r2SCAN run on Co_Si at the (211) twin boundary in C11b WSi₂, substituting on the most open Si site, one solute atom per 0.85 nm² (remark: not checked against measurements; may not be fully relaxed) finished: energy of the segregated solute minus that of the solute on a substitutional site in bulk WSi₂ = -1.03 eV